Calculated properties

Within r2SCAN+rVV10, the reaction SiCl2(g) + CH3* → CH2(SiHCl2)* (insertion in a surface bond) at a surface Si atom on 2×1-reconstructed 3C-SiC(001) surface, otherwise fully H-terminated (next to an H-covered Si atom, in-plane cell area 1.52 nm²) is found to have a length of the new Si-C bond in the product of 1.84 Å and a length of the new Si-H bond in the product of 1.48 Å.